Calculations on a Na-for-Mg substitution in magnesium monoxide (space group No. 225) (charge 0, spin 1/2, about Cs symmetry, nucleus: Na with 6 O at 2.17 to 2.23 Å, part of the defect, 2.23 Å from the atom with the most spin) with DD-PBE0 on HSE06 geometries (remark: HSE06, which gave the structure, may spread the hole too far; its structure isn't quite that of the measured centre) yield a quadrupole coupling eQVzz/h of ²³Na of 3.34 MHz and a net spin on the atom (in its Voronoi cell) of 0.005 electrons.